Computed values

Formula	System	Functional	Remark	Ground-state Hf partial charge from intrinsic atomic orbitals [e]
monoclinic HfO2(001)/amorphous SiO2 stack	Hf atom (bonded to 5 O at 2.07 to 2.31 Å and 1 Hf at 3.16 Å; 1.8 Å from the defect's centre; 1.6 Å into the monoclinic HfO2 from the interface) at an O vacancy (charge -1; spin moment 1 μB; 0.8 Å into the monoclinic HfO2 from the interface) in a stack	HSE06	one small model of the interface	1.02